{"formula": "Lu2Pt2Ga", "sg": "C2/m", "xc": "r2SCAN", "density of states N(E) averaged over approximately E_F ± 0.4 eV [states/eV per atom]": 0.546, "highest Gamma-point phonon wavenumber of the calculated cell [cm-1]": 220.4}
{"formula": "Hf2ZrS2Te2Se2", "sg": "C2/m", "xc": "r2SCAN+D3(BJ)", "density of states N(E) averaged over approximately E_F ± 0.4 eV [states/eV per atom]": 0.153, "enthalpy of mixing ΔH_mix from the C2/m end members Hf2ZrS2Se4 and Hf2ZrS2Te4 [meV atom⁻¹]": 3.550}
{"formula": "Ta5MoCN5", "sg": "P3m1", "xc": "r2SCAN", "density of states N(E) averaged over approximately E_F ± 0.4 eV [states/eV per atom]": 0.233}
{"formula": "NbWAl", "sg": "Imma", "xc": "HSE06", "density of states N(E) averaged over approximately E_F ± 0.4 eV [states/eV per atom]": 0.475, "highest Gamma-point phonon wavenumber of the calculated cell [cm-1]": 534.6}
{"formula": "SrAuCuSi2", "sg": "F222", "xc": "r2SCAN", "density of states N(E) averaged over approximately E_F ± 0.4 eV [states/eV per atom]": 0.308}
{"formula": "Cs2PbClI5", "sg": "I4mm", "xc": "BLYP", "density of states N(E) averaged over approximately E_F ± 0.4 eV [states/eV per atom]": 0.697}
{"formula": "In3Se2S2", "sg": "C2/m", "xc": "PBEsol", "density of states N(E) averaged over approximately E_F ± 0.4 eV [states/eV per atom]": 0.190}
{"formula": "HfZn3", "sg": "I4/mmm", "xc": "PBEsol", "density of states N(E) averaged over approximately E_F ± 0.4 eV [states/eV per atom]": 0.319, "highest Gamma-point phonon wavenumber of the calculated cell [cm-1]": 214.7}
{"formula": "B2 ZnCu", "xc": "WC", "density of states N(E) averaged over approximately E_F ± 0.4 eV [states/eV per atom]": 0.233}
{"formula": "Ba3CaFeRuO9", "sg": "P3m1", "xc": "vdW-DF-cx+U", "density of states N(E) averaged over approximately E_F ± 0.4 eV [states/eV per atom]": 0.377, "spin polarisation near the Fermi level [%]": 75.75, "maximum local spin moment [μB]": 2.936}
{"formula": "WTiMo2Te8", "sg": "Pmm2", "case": "at 1.5 GPa", "xc": "LDA", "density of states N(E) averaged over approximately E_F ± 0.4 eV [states/eV per atom]": 0.454}
{"formula": "Co2Ni", "sg": "P-3m1", "xc": "vdW-DF2", "density of states N(E) averaged over approximately E_F ± 0.4 eV [states/eV per atom]": 1.278, "spin polarisation near the Fermi level [%]": -67.18, "maximum local spin moment [μB]": 1.663}
{"formula": "LaZnCd", "sg": "P63/mmc", "xc": "PBEsol", "density of states N(E) averaged over approximately E_F ± 0.4 eV [states/eV per atom]": 0.741, "G_H [GPa]": 28.32, "VRH Young's modulus [GPa]": 72.47, "highest Gamma-point phonon wavenumber of the calculated cell [cm-1]": 155.5, "VRH Poisson's ratio": 0.280, "polycrystalline longitudinal elastic wave velocity v_l [km s⁻¹]": 3.517}
{"formula": "Ti2Nb4Ni5Ru", "sg": "I4mm", "xc": "r2SCAN", "density of states N(E) averaged over approximately E_F ± 0.4 eV [states/eV per atom]": 0.874, "highest Gamma-point phonon wavenumber of the calculated cell [cm-1]": 344.5}
{"formula": "V2RhPt", "sg": "P4/mmm", "xc": "HSE06", "density of states N(E) averaged over approximately E_F ± 0.4 eV [states/eV per atom]": 0.630}
{"formula": "Nb2VWAl2", "sg": "C2/m", "xc": "rev-vdW-DF2", "density of states N(E) averaged over approximately E_F ± 0.4 eV [states/eV per atom]": 0.784}
{"formula": "Ba4MnZn3Ge4", "sg": "I-42m", "xc": "MS2", "density of states N(E) averaged over approximately E_F ± 0.4 eV [states/eV per atom]": 0.242, "spin polarisation near the Fermi level [%]": 6.14, "maximum local spin moment [μB]": 3.967}
{"formula": "Nb5Zn", "sg": "Cmmm", "xc": "SCAN", "density of states N(E) averaged over approximately E_F ± 0.4 eV [states/eV per atom]": 0.952}
{"formula": "ZrTi4VN6", "sg": "P3m1", "xc": "optPBE-vdW", "density of states N(E) averaged over approximately E_F ± 0.4 eV [states/eV per atom]": 0.520}
{"formula": "PdAuIn2", "sg": "Immm", "xc": "HSE06", "density of states N(E) averaged over approximately E_F ± 0.4 eV [states/eV per atom]": 0.210}
{"formula": "CrMo2Fe6Si3", "sg": "Immm", "xc": "PBEsol", "density of states N(E) averaged over approximately E_F ± 0.4 eV [states/eV per atom]": 0.912, "spin polarisation near the Fermi level [%]": 68.25, "highest Gamma-point phonon wavenumber of the calculated cell [cm-1]": 382.0, "maximum local spin moment [μB]": 1.506}
{"formula": "MnBi2O6", "sg": "P-31m", "xc": "SCAN", "remark": "not the ground state", "density of states N(E) averaged over approximately E_F ± 0.4 eV [states/eV per atom]": 0.321, "spin polarisation near the Fermi level [%]": -1.47, "maximum local spin moment [μB]": 2.768}
{"formula": "Ca8SnGeP2", "sg": "I4/mmm", "case": "at 2 GPa", "xc": "r2SCAN", "density of states N(E) averaged over approximately E_F ± 0.4 eV [states/eV per atom]": 0.351}
{"formula": "CuNb2S6", "sg": "P-1", "xc": "PBEsol+SOC", "density of states N(E) averaged over approximately E_F ± 0.4 eV [states/eV per atom]": 0.318}